Simulation summary

formula & symmetry & case & functional & remark & result \\
\hline
Ca1 Fe2 O6 Sr1 & P4/mmm, #123 & +3% biaxial strain in (100), no Poisson relaxation & PBE & - & mean distance to the closest neighbouring atom 2.094 Å; minimum first-shell distance around Ca 2.693 Å; distance from calcium to the furthest atom in its first coordination sphere 2.747 Å \\
Co7 Ge6 Sc4 & Im$\bar{3}$m, #229 & +1.6% strain applied along the [111] axis & r2SCAN & - & mean atomic volume 14.0 A^3/atom \\
Cd1 Cu1 O4 Pb2 & P4mm, #99 & at 1 GPa & rev-vdW-DF2 & - & unit-cell parameter a 3.996 Å; lattice parameter c 8.301 Å; density 8.197 g/cm3; mean distance to the closest neighbouring atom 2.192 Å; average nearest-neighbor distance at the 4-coordinate Pb site 2.338 Å \\
Al1 O3 Y1 & Imma, #74 & - & PW91 & doubtful: it includes the strain energy of another functional's geometry & relative energy vs. the Pm$\bar{3}$m polymorph -106.1 meV/atom \\